First-principles data

HSE06 on r2SCAN geometries predicts that an In atom (with a share of the trapped electrons; neighbours O at 2.15, 2.23, 2.31, 2.31 and 2.34 Å; nearest metal In at 2.81 Å; 2.98 Å from the defect) at interstitial H (charge -1; as a hydroxyl; nearest metals Zn at 2.2 Å, Zn at 2.3 Å, Ga at 2.4 Å, In at 2.7 Å and In at 3.0 Å) in InGaZnO4 (amorphous) (remark: such values missed their lab check, which had only other elements; a learned potential made the glass; it may ionize in a larger cell; metals trap two of the electrons, and in HSE06 such forms are almost never as stable as charge +1; includes a lasting rearrangement of the glass) has a C_Q (e²qQ/h) of ¹¹⁵In of -330 MHz and a quadrupole asymmetry parameter η of 0.33.